First-principles data

Calculations on K$_{2}$BaPb$_{3}$O$_{8}$ (space group #160) with r²SCAN yield a mean K Bader volume of 20.9 Å3, a mean Ba Bader volume of 30.8 Å3, a mean Pb Bader volume of 15.0 Å3 and a mean O Bader volume of 16.8 Å3.
With r2SCAN+U, we obtain for MnNb(PO$_{4}$)$_{2}$ (space group #11) a mean Mn Bader volume of 10.8 Å3, a mean Nb Bader volume of 11.0 Å3, a mean P Bader volume of 2.8 Å3 and a mean O Bader volume of 15.2 Å3.
Calculations on zabuyelite (lithium carbonate) (space group #15) with r²SCAN yield a mean Li Bader volume of 3.1 Å3, a mean C Bader volume of 2.9 Å3 and a mean O Bader volume of 16.2 Å3.
With r²SCAN, we obtain for CaGa$_{4}$Al$_{2}$ (space group #63) a mean Ca Bader volume of 14.3 Å3, a mean Ga Bader volume of 24.5 Å3 and a mean Al Bader volume of 13.3 Å3.
With r2SCAN+U, we obtain for Cs$_{2}$LaPuO$_{6}$ (space group #225) a mean Cs Bader volume of 29.4 Å3, a mean La Bader volume of 18.9 Å3, a mean Pu Bader volume of 13.0 Å3 and a mean O Bader volume of 14.6 Å3.
With r²SCAN, we obtain for Y$_{3}$Mg$_{3}$AgGa$_{2}$ (space group #189) a mean Y Bader volume of 18.3 Å3, a mean Mg Bader volume of 8.5 Å3, a mean Ag Bader volume of 45.4 Å3 and a mean Ga Bader volume of 39.4 Å3.
With r²SCAN, we obtain for Zr$_{8}$Co$_{2}$Rh (space group #12) a mean Zr Bader volume of 18.0 Å3, a mean Co Bader volume of 22.2 Å3 and a mean Rh Bader volume of 29.1 Å3.
With r²SCAN, we obtain for Y$_{6}$GeSe$_{3}$S$_{2}$ (space group #12) a mean Y Bader volume of 15.9 Å3, a mean Ge Bader volume of 33.2 Å3, a mean Se Bader volume of 32.0 Å3 and a mean S Bader volume of 27.9 Å3.
Calculations on YPd$_{2}$Ag$_{3}$ (space group #191) with r²SCAN yield a mean Y Bader volume of 17.2 Å3, a mean Pd Bader volume of 19.9 Å3 and a mean Ag Bader volume of 19.2 Å3.
With r²SCAN, we obtain for ZnIr$_{2}$S$_{4}$ (space group #227) a mean Zn Bader volume of 14.8 Å3, a mean Ir Bader volume of 15.5 Å3 and a mean S Bader volume of 19.8 Å3.
With r2SCAN+rVV10, we obtain for MgIn$_{6}$Cl$_{8}$ (space group #148) a mean Mg Bader volume of 5.4 Å3, a mean In Bader volume of 31.2 Å3 and a mean Cl Bader volume of 29.1 Å3.
With r²SCAN, we obtain for Ba$_{2}$Pt$_{4}$AgAs$_{3}$ (space group #115) a mean Ba Bader volume of 23.6 Å3, a mean Pt Bader volume of 22.8 Å3, a mean Ag Bader volume of 18.0 Å3 and a mean As Bader volume of 18.8 Å3.
With r²SCAN, we obtain for Rb$_{2}$KPb$_{2}$F$_{7}$ (space group #12) a mean Rb Bader volume of 28.1 Å3, a mean K Bader volume of 22.1 Å3, a mean Pb Bader volume of 21.9 Å3 and a mean F Bader volume of 18.2 Å3.
Calculations on FeInZrS$_{3}$ (space group #63) with r²SCAN yield a mean Fe Bader volume of 12.0 Å3, a mean In Bader volume of 26.3 Å3, a mean Zr Bader volume of 12.9 Å3 and a mean S Bader volume of 25.7 Å3.
Calculations on Lu$_{3}$Mn$_{3}$Ga$_{2}$Si (space group #189) with r²SCAN yield a mean Lu Bader volume of 15.6 Å3, a mean Mn Bader volume of 16.5 Å3, a mean Ga Bader volume of 24.9 Å3 and a mean Si Bader volume of 22.6 Å3.
With r²SCAN, we obtain for Mg$_{16}$CoAl$_{12}$ (space group #8) a mean Mg Bader volume of 7.8 Å3, a mean Co Bader volume of 33.8 Å3 and a mean Al Bader volume of 33.0 Å3.
With r²SCAN, we obtain for DyFe2Si2 (space group I4/mmm, #139) a mean Dy Bader volume of 15.5 Å3, a mean Fe Bader volume of 13.2 Å3 and a mean Si Bader volume of 17.8 Å3.
With r²SCAN, we obtain for Sc$_{2}$PdGa (space group #225) a mean Sc Bader volume of 11.4 Å3, a mean Pd Bader volume of 26.4 Å3 and a mean Ga Bader volume of 24.4 Å3.
Calculations on Y2ScCu6 (space group P6/mmm) with r²SCAN yield a mean Y Bader volume of 15.3 Å3, a mean Sc Bader volume of 12.0 Å3 and a mean Cu Bader volume of 18.9 Å3.
Calculations on BaPtSn2Ge (space group I4mm) with r²SCAN yield a mean Ba Bader volume of 26.2 Å3, a mean Pt Bader volume of 27.2 Å3, a mean Sn Bader volume of 24.4 Å3 and a mean Ge Bader volume of 23.7 Å3.
Calculations on CsNaMnCl$_{6}$ (space group #149) with r2SCAN+U+rVV10 yield a mean Cs Bader volume of 38.8 Å3, a mean Na Bader volume of 8.9 Å3, a mean Mn Bader volume of 8.4 Å3 and a mean Cl Bader volume of 32.6 Å3.
With r²SCAN, we obtain for La$_{6}$CoIr$_{2}$Au (space group #146) a mean La Bader volume of 28.6 Å3, a mean Co Bader volume of 26.9 Å3, a mean Ir Bader volume of 34.9 Å3 and a mean Au Bader volume of 36.1 Å3.
Calculations on Pd$_{3}$CuAl$_{4}$ (space group #146) with r²SCAN yield a mean Pd Bader volume of 22.9 Å3, a mean Cu Bader volume of 16.5 Å3 and a mean Al Bader volume of 7.0 Å3.
With r2SCAN+rVV10, we obtain for C$_{8}$H$_{6}$EuNO$_{8}$ (space group #2) a mean N Bader volume of 9.5 Å3, a mean H Bader volume of 4.1 Å3, a mean Eu Bader volume of 14.8 Å3, a mean C Bader volume of 8.6 Å3 and a mean O Bader volume of 15.8 Å3.
With r²SCAN, we obtain for MgIr$_{2}$Zn$_{6}$ (space group #166) a mean Mg Bader volume of 5.3 Å3, a mean Ir Bader volume of 21.2 Å3 and a mean Zn Bader volume of 13.0 Å3.
Calculations on Ba$_{2}$Pd$_{3}$AuGa$_{4}$ (space group #115) with r²SCAN yield a mean Ba Bader volume of 25.1 Å3, a mean Pd Bader volume of 23.7 Å3, a mean Au Bader volume of 24.9 Å3 and a mean Ga Bader volume of 17.7 Å3.
Calculations on Mn(CO3)(SO4) (space group P21/m) with r2SCAN+U+rVV10 yield a mean Mn Bader volume of 7.1 Å3, a mean C Bader volume of 3.5 Å3, a mean S Bader volume of 3.3 Å3 and a mean O Bader volume of 14.9 Å3.
Calculations on Zr$_{2}$PtZn (space group #123) with r²SCAN yield a mean Zr Bader volume of 15.0 Å3, a mean Pt Bader volume of 24.7 Å3 and a mean Zn Bader volume of 19.1 Å3.
With r²SCAN, we obtain for TiPd$_{8}$Al$_{2}$ (space group #71) a mean Ti Bader volume of 9.6 Å3, a mean Pd Bader volume of 17.9 Å3 and a mean Al Bader volume of 6.0 Å3.
With r2SCAN+rVV10, we obtain for Y$_{6}$TeSe$_{5}$ (space group #12) a mean Y Bader volume of 16.3 Å3, a mean Te Bader volume of 38.5 Å3 and a mean Se Bader volume of 31.6 Å3.
With r²SCAN, we obtain for Ni$_{5}$Rh$_{5}$Ir$_{2}$ (space group #12) a mean Ni Bader volume of 10.1 Å3, a mean Rh Bader volume of 13.9 Å3 and a mean Ir Bader volume of 15.7 Å3.
With r²SCAN, we obtain for Ca2Ir3CuSn4 (space group P-4m2) a mean Ca Bader volume of 14.6 Å3, a mean Ir Bader volume of 28.0 Å3, a mean Cu Bader volume of 16.7 Å3 and a mean Sn Bader volume of 21.3 Å3.